Calculated properties

| compound | space group | case | method | remark | result |
|---|---|---|---|---|---|
| normal spinel Al₂MgO₄ | - | Sb-for-Al substitution | HSE06 | the host's gap may be too narrow | (2+/0) defect level above the top of the valence band 4.11 eV; (2+/0) defect level below the bottom of the conduction band 3.07 eV; (0/2−) defect level above the top of the valence band 6.10 eV; (0/2−) defect level below the bottom of the conduction band 1.08 eV |
| monoclinic HfO₂ | - | complex of a Nb-for-Hf substitution and H at an interstitial site, charge -1, C1 symmetry, local vibrational mode: the 2nd highest of 3 | HSE06 at r2SCAN's lattice | - | harmonic wavenumber 1256 cm⁻¹ |
| Ge-substituted AlP (F-43m, 1.56% Ge occupancy on the Al site, 3.8×10²⁰ cm⁻³) | - | without spin-orbit coupling, periodic arrangement of neutral dopant atoms, undoped bulk r2SCAN cell dimensions | LAK on r2SCAN geometries | the same calculation in HSE06 missed its lab check; dopant states pin the Fermi level, so the carrier count is an estimate | rigid-band electron optical effective mass of the undoped host at equal carrier density 0.381 m0; unscreened Drude plasma frequency of the pure host with equivalent rigid-band electron doping 0.703 eV |
| (650)-oriented cubic Rh surface | Fm3̄m, cubic | unreconstructed (110) vicinal | RPBE on rescaled PBEsol geometries | not checked against measurements | surface energy γ 2.20 J m-2 |